formula & system & theory & remark & result \\
\hline
Hf0.5Zr0.5O2 in the monoclinic P21/c phase with cation-site fractions of 6.25% Al and 3.12% Ce and a compensating O-site vacancy fraction of 1.56% & zero pressure, one Zr15Hf14Al2CeO63 SQS & PBEsol & - & tr(ε^S)/3 (static, relative) 20.2; lowest principal low-frequency permittivity at constant strain, electronic plus ionic 17.2; intermediate principal static dielectric constant at constant strain 21.5; maximum principal static dielectric constant, strain-clamped 22.0 \\
the gas-phase reaction Ca(allyl)2 → Ca(allyl) + allyl & - & a collision-limit estimate on ωB97M-V//PBE0-D3(BJ) & not checked against measurements & maximum possible log10 k∞ at 200 °C, k∞ in s⁻¹ -9.7; maximum possible log10 k∞ at 300 °C, k∞ in s⁻¹ -4.7; maximum possible log10 k∞ at 400 °C, k∞ in s⁻¹ -1.2 \\